At the PBEsol+SOC level, Ru2VTa (P4/mmm) shows a density of states within about 0.2 eV of the Fermi level of 1.536 states/eV per atom.

According to LDA, AuNb6Ta (Pm-3) (remark: doubtful: the average over energy may be far from the value at the Fermi level itself, and can even change the other way) has a density of states within about 0.2 eV of the Fermi level of 1.352 states/eV per atom.

At the SCAN level, Pd2Mo (I4/mmm) (fixed TaPd2 cell) shows a density of states within about 0.2 eV of the Fermi level of 0.885 states/eV per atom and a mean Fermi velocity of 1.952 10⁵ m/s.

At the optB88-vdW level, ZnLa2Si (Fm-3m) (fixed La2AgSi cell) shows a density of states within about 0.2 eV of the Fermi level of 0.741 states/eV per atom and a mean Fermi velocity of 3.515 10⁵ m/s.

At the rev-vdW-DF2 level, TlNb8 (Fmmm) (fixed Nb8Al cell) shows a density of states within about 0.2 eV of the Fermi level of 0.884 states/eV per atom.

At the r2SCAN+SOC level, In4NAs3 (P3m1) (fixed In4NP3 cell) shows a density of states within about 0.2 eV of the Fermi level of 0.057 states/eV per atom.

According to r2SCAN+SOC, rhenium diboride (R-3m) (biaxially strained by +1.6% in the (10-10) plane) has a density of states within about 0.2 eV of the Fermi level of 0.286 states/eV per atom, an energy relative to the unstrained cell of 9.582 meV/atom and a mean in-plane stress, positive in tension of 10.22 GPa.

According to optB88-vdW, rock-salt indium mononitride (Fm-3m) (biaxially strained by -1.6% in the (110) plane) has a density of states within about 0.2 eV of the Fermi level of 0.075 states/eV per atom, an energy relative to the unstrained cell of 7.114 meV/atom and a mean in-plane stress, positive in tension of -5.514 GPa.

According to AM05, AsGa2Al2N5 (R3m) has a density of states within about 0.2 eV of the Fermi level of 0.485 states/eV per atom.

According to rMS-RPBEl, VNi2Sn (Fm-3m) (on the lattice of NbNi2Sn) has a density of states within about 0.2 eV of the Fermi level of 1.039 states/eV per atom, a mean Fermi velocity of 2.403 10⁵ m/s, a spin polarisation near the Fermi level of 37.65 % and a largest spin moment on one atom of 1.873 μB.

According to HSE06, CuLa2CaBa (P4/mmm) has a density of states within about 0.2 eV of the Fermi level of 1.128 states/eV per atom.

At the rSCAN level, InCuAuZr (F-43m) shows a density of states within about 0.2 eV of the Fermi level of 0.347 states/eV per atom and a mean Fermi velocity of 6.731 10⁵ m/s.